First-principles data

Task: estimate the HSE06 on r2SCAN geometries result for GaAs:Hf (F-43m, [Hf] = 1.4×10²¹ cm⁻³, 6.25% of the Ga sublattice) (periodic array of neutral dopants, at the undoped r2SCAN lattice, no spin-orbit coupling) (remark: not checked against measurements).
Answer: band centre of the lowest spin-minority Hf d band within the conduction band, measured from the valence band maximum 2.21 eV, lowest minority-spin conduction-band Hf d level, bottom relative to E_VBM 2.14 eV, lowest minority-spin Hf d CB resonance, upper edge above Ev 2.28 eV, filling of the lowest minority-spin hafnium d level in the conduction band 0.0 % and percentage of the lowest minority-spin Hf d level in the conduction band residing on Hf 40 %